Simulation summary

Formula  Space group  Case  Method  Remark  Result
Sc2Ga5InN8  P-42m  neutral N_i center, 32-atom simulation cell  r²SCAN  -  net spin magnetisation per cell 1 μB; highest spin magnetic moment among all atomic sites 0.212 μB
GaLaBaO4(100)  I4mm  7.9 Å thick film  optB88-vdW  -  electron affinity 2.4 eV
Ca2Ni6P5  I4/mmm  -  PBEsol  -  DOS within ~0.4 eV of E_F 0.548 states/eV per atom
monoclinic HfO2(010)  P21/c  10.3 Å thick film  PBE  doubtful: it includes the strain energy of another functional's geometry  E_surf 2.5 J/m²
CuCa2O2Cl2(100)  I4/mmm  7.7 Å thick film  PBE  -  vacuum work function 5.0 eV
LaAsO3(001)  P21/m  18.2 Å thick film  PBE  -  computed energy gap 2.7 eV
TlCsP2S6(100)  Imm2  14.2 Å thick film  PBE  -  electron affinity 3.8 eV
NbSi2  P3112  Ta_Nb center, on 1 of 9 sublattice sites  r²SCAN  -  DOS within ~0.4 eV of E_F 0.305 states/eV per atom